- C36 Laves phase HfZn2: r2SCAN meta-GGA percent change in lattice parameter a per 1% change in volume 0.33, percentage change in lattice constant c for a volume change of 1% 0.33
- Fe2CuGe2 [Pmma]: r2SCAN meta-GGA percent change in lattice parameter a per 1% change in volume 0.32, percent change in lattice parameter b per 1% change in volume 0.34, percentage change in lattice constant c for a volume change of 1% 0.34
- monoclinic AlH2P3O10·2H2O [P2/c]: r²SCAN+rVV10 percent change in lattice parameter a per 1% change in volume 0.57, percent change in lattice parameter b per 1% change in volume 0.26, percentage change in lattice constant c for a volume change of 1% 0.15
- orthorhombic La3 O6 Zn1 [Cmc21]: r2SCAN meta-GGA percent change in lattice parameter a per 1% change in volume 0.38, percent change in lattice parameter b per 1% change in volume 0.34, percentage change in lattice constant c for a volume change of 1% 0.27
- monoclinic Al3 Ga2 O8 [C2/m]: r2SCAN meta-GGA percent change in lattice parameter a per 1% change in volume 0.32, percent change in lattice parameter b per 1% change in volume 0.31, percentage change in lattice constant c for a volume change of 1% 0.31
- monoclinic Ba3 Bi2 O16 P4 [C2/c]: r2SCAN meta-GGA percent change in lattice parameter a per 1% change in volume 0.54, percent change in lattice parameter b per 1% change in volume 0.08, percentage change in lattice constant c for a volume change of 1% 0.28
- monoclinic Ga1 In7 O12 [C2/c]: r2SCAN meta-GGA percent change in lattice parameter a per 1% change in volume 0.32, percent change in lattice parameter b per 1% change in volume 0.33, percentage change in lattice constant c for a volume change of 1% 0.34
- chalcopyrite zinc germanium arsenide: r2SCAN meta-GGA percent change in lattice parameter a per 1% change in volume 0.34, percentage change in lattice constant c for a volume change of 1% 0.33
- monoclinic Al1 Se3 Y1 [Pm]: r²SCAN+rVV10 percent change in lattice parameter a per 1% change in volume 0.52, percent change in lattice parameter b per 1% change in volume 0.21, percentage change in lattice constant c for a volume change of 1% 0.36
- LaVGe3 [P63/mmc]: r2SCAN meta-GGA percent change in lattice parameter a per 1% change in volume 0.27, percentage change in lattice constant c for a volume change of 1% 0.46
- Al3BN4 [Cm]: r2SCAN meta-GGA percent change in lattice parameter a per 1% change in volume 0.31, percent change in lattice parameter b per 1% change in volume 0.38, percentage change in lattice constant c for a volume change of 1% 0.30
- Mg2ZnSe2S [Cmc21]: r2SCAN meta-GGA percent change in lattice parameter a per 1% change in volume 0.31, percent change in lattice parameter b per 1% change in volume 0.33, percentage change in lattice constant c for a volume change of 1% 0.35
- MoNi3 [Pmmn]: r2SCAN meta-GGA percent change in lattice parameter a per 1% change in volume 0.35, percent change in lattice parameter b per 1% change in volume 0.33, percentage change in lattice constant c for a volume change of 1% 0.32
- rhombohedral C4 N1 Zr5 [R-3m]: r2SCAN meta-GGA percent change in lattice parameter a per 1% change in volume 0.33, percentage change in lattice constant c for a volume change of 1% 0.33
- alpha-pentatantalum trisilicide: r2SCAN meta-GGA percent change in lattice parameter a per 1% change in volume 0.30, percentage change in lattice constant c for a volume change of 1% 0.40
- 4H-aluminum nitride: r2SCAN meta-GGA percent change in lattice parameter a per 1% change in volume 0.33, percentage change in lattice constant c for a volume change of 1% 0.34
- orthorhombic In2 Ir1 Sr1 [Cmcm]: r2SCAN meta-GGA percent change in lattice parameter a per 1% change in volume 0.17, percent change in lattice parameter b per 1% change in volume 0.62, percentage change in lattice constant c for a volume change of 1% 0.21
- monoclinic Bi1 H1 O6 Se2 [Cc]: r²SCAN+rVV10 percent change in lattice parameter a per 1% change in volume 0.14, percent change in lattice parameter b per 1% change in volume 0.47, percentage change in lattice constant c for a volume change of 1% 0.39
- orthorhombic Ca2SnO4 (calcium orthostannate) [Pbam]: r2SCAN meta-GGA percent change in lattice parameter a per 1% change in volume 0.29, percent change in lattice parameter b per 1% change in volume 0.43, percentage change in lattice constant c for a volume change of 1% 0.28
- tetragonal As1 Co1 O4 [I41md]: r²SCAN+U percent change in lattice parameter a per 1% change in volume 0.40, percentage change in lattice constant c for a volume change of 1% 0.20
- tetragonal Ca1 Pd2 Si2 [I4/mmm]: r2SCAN meta-GGA percent change in lattice parameter a per 1% change in volume 0.39, percentage change in lattice constant c for a volume change of 1% 0.22
- dolomite calcium magnesium carbonate [R-3]: r2SCAN meta-GGA percent change in lattice parameter a per 1% change in volume 0.21, percentage change in lattice constant c for a volume change of 1% 0.58
- monoclinic Ca2 Hf1 N4 Zr1 [P2/m]: r2SCAN meta-GGA percent change in lattice parameter a per 1% change in volume 0.32, percent change in lattice parameter b per 1% change in volume 0.32, percentage change in lattice constant c for a volume change of 1% 0.36
- zircon-type gadolinium vanadate: r2SCAN meta-GGA percent change in lattice parameter a per 1% change in volume 0.40, percentage change in lattice constant c for a volume change of 1% 0.20
- orthorhombic O6 Sr3 V1 [Cmc21]: r2SCAN meta-GGA percent change in lattice parameter a per 1% change in volume 0.33, percent change in lattice parameter b per 1% change in volume 0.50, percentage change in lattice constant c for a volume change of 1% 0.17
- orthorhombic Fe1 Ni1 O5 P1 [Pnma]: r²SCAN+U percent change in lattice parameter a per 1% change in volume 0.33, percent change in lattice parameter b per 1% change in volume 0.20, percentage change in lattice constant c for a volume change of 1% 0.46
- D023-ZrGa3: r2SCAN meta-GGA percent change in lattice parameter a per 1% change in volume 0.32, percentage change in lattice constant c for a volume change of 1% 0.36
- CdSiP2 [I-42d]: r2SCAN meta-GGA percent change in lattice parameter a per 1% change in volume 0.31, percentage change in lattice constant c for a volume change of 1% 0.38
- orthorhombic Pd1 Sr1 [Cmcm]: r2SCAN meta-GGA percent change in lattice parameter a per 1% change in volume 0.38, percent change in lattice parameter b per 1% change in volume 0.34, percentage change in lattice constant c for a volume change of 1% 0.27
- orthorhombic In1 N1 O1 Zn1 [Pca21]: r2SCAN meta-GGA percent change in lattice parameter a per 1% change in volume 0.35, percent change in lattice parameter b per 1% change in volume 0.26, percentage change in lattice constant c for a volume change of 1% 0.39
- tetragonal Cu6 P2 Sr1 [P4/mmm]: r2SCAN meta-GGA (remark: In frozen waves, with the same functional and other k-points, the mode nearest to the one at 267 cm⁻¹ lies at 254, so that frequency is doubtful) percent change in lattice parameter a per 1% change in volume 0.31, percentage change in lattice constant c for a volume change of 1% 0.38
- orthorhombic Mo1 N4 Zn3 [Pmn21]: r2SCAN meta-GGA percent change in lattice parameter a per 1% change in volume 0.34, percent change in lattice parameter b per 1% change in volume 0.34, percentage change in lattice constant c for a volume change of 1% 0.32